With MACE-MPA-0 (machine-learned potential), we obtain for Sn₄Zn₄Te₃Se₅ [Cm] (remark: doubtful: it includes the strain energy of another functional's geometry) a ΔE relative to the Cmm2 ordered structure (58% unlike pairs) of -12.28 meV/atom.